[LAK on r2SCAN geometries] low-density amorphous InGaZnO4 (5.24 g/cm³), Ga atom (bonded to 4 O at 1.82 to 1.93 Å), no defects, quench #3 (remark: such values missed their lab check; a learned potential made the glass): quadrupole coupling C_Q of ⁷¹Ga = 24.5 MHz